formula & system & theory & remark & result \\
\hline
single hydrogen atom at an oxygen vacancy site in amorphous In-Ga-Zn oxide, cation ratio In:Ga:Zn = 4:1:1 & per-site values, averaged & r2SCAN + transition-state theory & a learned potential made the glass; not checked against measurements; in r2SCAN it would probably ionise first at some sites & log10 of the hop rate (s⁻¹) for the lowest-barrier jump of metal-bound H to form a hydroxyl, charge state +1, 100 °C -1.3; log10 of the hop rate (s⁻¹) for the lowest-barrier jump of metal-bound H to form a hydroxyl, charge state +1, 250 °C 2.8; log10 of the hop rate (s⁻¹) for the lowest-barrier jump of metal-bound H to form a hydroxyl, charge state +1, 400 °C 5.1 \\
V_O+H complex in a-InZnO with In:Zn = 5:1 & per-site values, averaged & HISS + transition-state theory with r2SCAN prefactors & a learned potential made the glass; not checked against measurements; only 10 of 21 sites gave a value; in r2SCAN it would probably ionise first at most sites & log10 hopping rate [s⁻¹], easiest (lowest-E$_{a}$) H hop among metals, charge +1, 100 °C -8.4; log10 hopping rate [s⁻¹], easiest (lowest-E$_{a}$) H hop among metals, charge +1, 250 °C -2.3; log10 hopping rate [s⁻¹], easiest (lowest-E$_{a}$) H hop among metals, charge +1, 400 °C 1.1 \\